Simulation summary

HSE12s gives SrAgZn (space group P6̄2m) a calculated bandgap of 0.00 eV.